CaWO4 [#15], Ba on the Ca site, 1 in every 4 substituted
functional: HISS
theoretical largest spacing between adjacent energy levels near the Fermi level: 6.830 eV
theoretical HOMO-LUMO energy gap ΔEHL: 6.830 eV

ZrSe2 [#166], 2D sheet, 4-layer stack
functional: r2SCAN+D3(BJ)-ATM
remark: doubtful
average electron effective mass: 0.39 m₀

CoPd2Ge7Sb [#1]
functional: DFT (PBEsol)
cell volume per atom: 17.9 A^3/atom

Ru5Pt4 [#139], Fe on the Pt site, 1 in every 12 substituted
functional: r2SCAN+rVV10
remark: doubtful: it includes the strain energy of another functional's geometry
energy of substitution: 0.17 eV

Fe2Co2Al [#166]
functional: MACE-MPA-0 (machine-learned potential)
cell volume per atom: 11.7 A^3/atom

In2Ga2AlN5 [#5]
functional: PET-OMat-S (machine-learned potential)
ΘD (elastic): 529.9 K

ε-Mn4N, In on the Mn site (12-fold site), 1 in every 32 substituted
functional: DFT (PBEsol)
remark: doubtful
density of states within about 0.4 eV of the Fermi energy: 0.918 states/eV per atom
spin polarisation near the Fermi level: 31.10 %
total spin magnetic moment of the cell: 6.508 μB
maximum site-projected spin moment: 3.377 μB

Mg2CdZnTe4 [#8]
functional: MACE-MPA-0 (machine-learned potential)
shear modulus (VRH average): 13.77 GPa
isotropic Young's modulus in the Voigt–Reuss–Hill (VRH) scheme: 36.68 GPa
frequency of the highest optical mode at Γ in the computed cell: 241.9 cm-1
mixing enthalpy with respect to Cm Cd3ZnTe4 and Cm Mg3ZnTe4: 6.489 meV per atom
Poisson's ratio (Voigt–Reuss–Hill average): 0.332
polycrystalline longitudinal sound velocity: 3.490 km/s

NbWMo2 [P4/mmm], neutral H interstitial, 32-atom cell, from the pure elements
functional: r2SCAN+SOC
remark: doubtful: it includes the strain energy of another functional's geometry
formation energy: 0.30 eV

MoCr(010) surface [#65], 10.7 Å thick film
functional: TASK
density of states within about 0.2 eV of the Fermi energy: 0.813 states/eV per atom

CuPd4O8 [#160]
functional: DFT (PBEsol)
mass per unit volume: 6.466 g cm⁻³
⟨dNN⟩: 2.009 Å
lattice parameter a: 6.098 Å
unit cell dimension c: 14.77 Å
average distance between Cu and its 4 nearest neighbours: 2.009 Å
average distance between Pd and its 4 nearest neighbours: 2.030 Å

RuPd7 [#225], neutral vacancy on the Pd sublattice (next to 12 Pd), supercell of 32 atoms
functional: DFT-LDA
density of states within about 0.4 eV of the Fermi energy: 1.621 states/eV per atom

RbCl2 [I4/mmm], (100) surface, 4.5 Å film
functional: r2SCAN meta-GGA
theoretical minimum direct energy gap: 2.619 eV

AgCdGaTe2Se [#9]
functional: DFT (PBEsol)
formation energy from the elements: -0.32 eV per atom

EuPdGe3 [I4mm], (100) surface, 8.9 Å film
functional: DFT (PBEsol)
WF: 4.14 eV

MnNb2S6 [#12], 2D sheet, 2-layer stack
functional: HSE06 hybrid DFT
remark: not the ground state
density of states within about 0.2 eV of the Fermi energy: 0.184 states/eV per atom
spin polarisation near the Fermi level: -81.77 %
maximum site-projected spin moment: 3.518 μB